Simulation summary

PBE+rVV10L predicts that TiVO4 (space group Pc) has a total magnetic moment per atom of 0.17 μB/atom.

DFT (PBEsol) gives the (100) face of α-cristobalite silica (space group P4$_3$2$_1$2, No. 96) (film 10.1 angstroms in thickness) an E$_{surf}$ of 2.04 J/m^2. Experiment gives SiO2 (amorphous) a mean surface energy of 0.26 J/m² (296 K, total surface energy (enthalpy), heat of solution).

LAK predicts that the neutral Ti self-interstitial in TiSiC$_2$ (space group R3m, No. 160) (28-atom cell, chemical potentials of the pure elements) (remark: doubtful: it includes the strain energy of another functional's geometry) has a defect formation energy of 2.65 eV.

r2SCAN meta-GGA gives a neutral vanadium-site vacancy in vanadium platinum silicide VPtSi (space group F$\bar{4}$3m, No. 216) (24 atoms per supercell) (remark: doubtful) a mean radial shift ⟨Δr⟩ of the defect's first neighbours (negative if inward) of 0.107 Å and a largest host-atom relaxation distance of 0.107 Å.

DFT (PBEsol) gives the (010) surface of SnHfS3 (space group Pnma) (3.7 Å film) a mean nearest-neighbor separation of 2.414 Å, a separation of the film's two opposite outermost atomic planes of 2.925 Å and a shortest interatomic distance of 2.357 Å.

DFT (PBEsol) gives the neutral Cs self-interstitial in B2 cesium chloride (32 atoms per supercell) a largest host-atom relaxation distance of 0.920 Å.

PBE+D3(BJ) predicts that the tungsten vanadium oxide WVO$_4$ (space group P$\bar{6}$m2, No. 187) has an electronic density of states near the Fermi level (within about 0.4 eV) of 0.257 states/eV per atom, a spin polarization ratio near the Fermi energy of -31.70 % and a maximum atom-resolved spin moment of 0.414 μ_B.

r2SCAN meta-GGA gives the indium aluminum nitride In$_5$Al$_3$N$_8$ (space group P3m1, No. 156) a theoretical widest DOS gap near the Fermi level E$_F$ of 0.673 eV and a theoretical E$_{LUMO}$ − E$_{HOMO}$ of 0.673 eV.

DFT-LDA predicts that PtPdSi2 (space group Pmc21) has an electronic density of states near the Fermi level (within about 0.4 eV) of 0.248 states/eV per atom.

DFT (PBEsol) gives Mg3CdO4 (space group Pm-3m) an elastic Debye temperature θ$_D$ of 646.8 K.

r2SCAN meta-GGA gives a neutral Hf-site vacancy in hafnium tantalum niobium carbide HfTaNbC$_3$ (space group Imm2, No. 44) (30-atom cell, chemical potentials of the pure elements) a defect formation energy of 5.72 eV.

DFT (PBE) predicts that a neutral Ga-site vacancy in scandium gallium aluminum nitride Sc$_2$GaAlN$_4$ (space group I$\bar{4}$, No. 82) (32 atoms per supercell) (remark: doubtful) has a net magnetic moment of the simulation cell (spin only) of 1 μ_B.